Calculated properties

According to r2SCAN+rVV10, zinc (0001) in contact with barium fluoride (110) (fluorite type) has an equilibrium interface separation d$_{eq}$ of 2.68 angstrom.
At the r2SCAN+rVV10 with HSE06 band edges level, the hafnium ditelluride/MoSi$_2$N$_4$ monolayer junction (remark: this method failed a lab check: a barrier's change between two contacts, against spectra) shows an E$_c$ − E$_F$ at the interface of 1.22 eV and an E$_F$ − E$_v$ at the interface of 1.16 eV.
According to HSE06 with spin–orbit coupling, the GaAs$_{1-x}$Sb$_x$ (x = 0.625)/In$_{0.25}$Al$_{0.125}$Ga$_{0.625}$As$_{0.5}$Sb$_{0.5}$ heterojunction (substrate: InP(001)) has a barrier height for electrons going from GaAs$_{0.375}$Sb$_{0.625}$ to In$_{0.25}$Al$_{0.125}$Ga$_{0.625}$As$_{0.5}$Sb$_{0.5}$ of -0.0309 eV, a barrier height for holes going from GaAs$_{0.375}$Sb$_{0.625}$ to In$_{0.25}$Al$_{0.125}$Ga$_{0.625}$As$_{0.5}$Sb$_{0.5}$ of 0.0879 eV, a calculated bandgap of GaAs$_{0.375}$Sb$_{0.625}$ of 0.648 eV and a calculated bandgap of In$_{0.25}$Al$_{0.125}$Ga$_{0.625}$As$_{0.5}$Sb$_{0.5}$ of 0.705 eV.
According to r2SCAN+rVV10, tetragonal hafnium oxide (100)/orthorhombic scandium aluminate (100), fit 2 has a work per unit area to separate the interface into two free surfaces of 2.50 J/m2, a shortest distance across the interface of 1.92 angstrom and an interfacial dipole of -0.216 eV.